First-principles data

BiGaO3 (Pcca), (001) surface, 9.9 Å film; DFT (PBEsol); calculated minimum vertical band gap: 1.819 eV
BaZn₂AsSb(100) surface (P4/nmm, tetragonal), 9.7 Å thick; optB88-vdW; work function: 3.63 eV